DFT results

| compound | space group | case | functional | remark | result |
|---|---|---|---|---|---|
| densified amorphous SiO2 | - | one HCl molecule, at one cell's bottleneck, in a ring of 7 Si and 7 O atoms, centred 1.89 Å from the nearest atom of the undisturbed glass, closest contact H to O 1.53 Å | transition-state theory on r2SCAN+rVV10 | not checked against measurements; the glass is a bond-switching model; for the intact gas, which may also react with the glass; uncertain by an order of magnitude or more; a real film may be far more permeable | decadic logarithm of the gas permeability coefficient in mol·m⁻¹·s⁻¹·Pa⁻¹ for that cell at infinite dilution and 25 °C -59.3; decadic logarithm of the gas permeability coefficient in mol·m⁻¹·s⁻¹·Pa⁻¹ for that cell at infinite dilution and 200 °C -43.2; decadic logarithm of the gas permeability coefficient in mol·m⁻¹·s⁻¹·Pa⁻¹ for that cell at infinite dilution and 400 °C -35.1; decadic logarithm of the gas permeability coefficient in mol·m⁻¹·s⁻¹·Pa⁻¹ for that cell at infinite dilution and 900 °C -26.8 |
| GaInZnO4 | R3m, no. 160 | vanadium incorporated on the Zn sublattice | r2SCAN with HSE06 band edges | an unsure finite-size correction; this method missed its lab check on levels | ZPL energy for hole capture by the +2 charge state 1.83 eV; reorganization energy for hole capture by the q = +2 defect 1.05 eV; avg. phonon energy (h⁺ capture at q = +2) 67 meV; lower bound on the HR factor for hole capture at charge +2 15.7; classical barrier ΔEb for non-radiative hole capture in the +2 charge state 0.15 eV; photoluminescence linewidth at 300 K for recombination of a valence-band hole with the defect in charge state +2 0.67 eV |
| monoclinic HfO2 | P21/c, no. 14 | Mn interstitial defect (Mn_i) | HSE | a lower state may be missing; less sure for a partly filled d or f shell; a charge may not be stable; the carriers may be the host's own; the host's gap may be too narrow; this method missed its lab check | trap level Et − Ev (4+/3+) 0.12 eV; trap depth Ec − Et (4+/3+) 5.57 eV |
| a shorted capacitor of wurtzite Al0.67Sc0.33N (0001) between Si-ended NiSi2(111) electrodes | - | 8 cation planes thick, ordered alloy with zigzag chains of the rarer cation, fluorite-type NiSi2 strained to fit the film, abrupt single-domain model, planes counted from the interface that the polarization points away from | r2SCAN+rVV10 | not checked against measurements | average cation charge from Bader analysis in cation layer 1 2.22 e; average cation charge from Bader analysis in cation layer 2 2.23 e; average cation charge from Bader analysis in cation layer 3 2.23 e; average cation charge from Bader analysis in cation layer 4 2.23 e; average cation charge from Bader analysis in cation layer 5 2.23 e; average cation charge from Bader analysis in cation layer 6 2.23 e |
| bare Ru(0001) | - | dichlorobis(cyclopentadienyl)hafnium adsorbed on a full inhibitor layer of bis(dimethylamino)dimethylsilane (bound by SiMe2(NMe2)2 → SiC6H17N2* + ½ H2; 1.9 per nm²), less one molecule per cell,, 1.57 nm² cell | transition-state theory on r2SCAN+rVV10 | not checked against measurements; with estimated vibrations | Arrhenius activation energy Ea,des for desorption of the intact molecule, T = 250 °C 1.28 eV; log₁₀ of the Arrhenius prefactor for desorption of the intact molecule, in s⁻¹, at 250 °C 19.2; lg(k_des/s⁻¹), molecular desorption, T = 150 °C 3.9; lg(k_des/s⁻¹), molecular desorption, T = 250 °C 6.9; lg(k_des/s⁻¹), molecular desorption, T = 350 °C 8.8 |
| alpha-GaN | - | Fe interstitial defect (Fe_i), charge +2, spin 2, about Cs symmetry, nucleus: N with 4 Ga at 1.97 to 2.00 Å, 2.45 Å from the atom with the most spin, mean of 2 alike | r2SCAN on HSE06 geometries | - | ¹⁴N quadrupole coupling constant e²qQ/h -0.57 MHz; Voronoi atomic spin population ρ 0.053 electrons |
| Si | Fd-3m, no. 227 | cleavage through a sheet of interstitial H in the (111) plane, 3.9 H per nm² or 1 per 2 primitive cells of the plane, neutral cell, cut between atomic planes 2.36 Å apart | r²SCAN | - | maximum local magnetic moment at a rigid opening of 0.45 Å 0.16 μ_B; maximum local magnetic moment at a rigid opening of 0.65 Å 0.20 μ_B; maximum local magnetic moment at a rigid opening of 0.9 Å 0.22 μ_B; maximum local magnetic moment at a rigid opening of 1.4 Å 0.22 μ_B; maximum local magnetic moment at a rigid opening of 2.2 Å 0.25 μ_B; largest local moment μ_max in the unrelaxed, widely separated halves 0.26 μ_B |
| gas-phase dissociative electron attachment e⁻ + SeMe(iPr) → SeMe + iPr⁻ | - | - | r2SCAN-D4//ωB97X-D3(BJ) | not checked against measurements | thermochemical threshold Eth(0 K) 2.71 eV |
| TiO2 in its anatase form | - | (100) film at +3% biaxial strain, space group Imma | G0W0@PBEsol on r2SCAN+rVV10 geometries | not checked against measurements | calculated VBM–CBM gap 3.97 eV |
| Zn5Rh8B4 | Cmmm, no. 65 | r2SCAN structure, axes c < a < b | r²SCAN | - | areal ballistic conductance for transport normal to the (111) plane 0.513 ×10¹⁵ S/m² |
| SiH3CH3/TiSi(210) adsorption system (Si-terminated surface, crystal axes chosen so that b < c < a) | - | - | rev-vdW-DF2 | - | d_min(Si–Ti), adsorbate Si to surface Ti 2.72 Å; shortest bond from adsorbate Si to surface Si 2.86 Å; d_min(H–Ti), adsorbate H to surface Ti 1.85 Å; internal C-H bond length of the adsorbate 1.10 Å; internal C-Si bond length of the adsorbate 1.89 Å; longest intra-adsorbate Si-H bond length 1.64 Å |
| SiO2 on Si0.75Ge0.25(110) strained to Si | - | O atom (bonded to 2 Si at 1.62 to 1.63 Å with an angle of 145°; 5.5 Å into the amorphous SiO2 from the interface) in a stack | HSE06 ΔSCF | atoms' shifts narrowly missed their lab check; one small model of the interface | oxygen 1s binding energy minus its average over the interior of the amorphous SiO2 layer 0.14 eV |